DFT results

| Crystal | Case | Theory | Result |
|---|---|---|---|
| TaS2 | sheet, two layers, parallel, S over a deeper S | r2SCAN+D3(BJ) | density of electronic states g(E) within roughly 0.2 eV on either side of the Fermi level 0.512 states/eV per atom; bilayer binding energy 0.452 J/m^2 |
| HfSTe | two-dimensional crystal, parallel-stacked bilayer, S on top of Te | DFT (LDA) | density of electronic states g(E) within roughly 0.2 eV on either side of the Fermi level 0.366 states/eV per atom |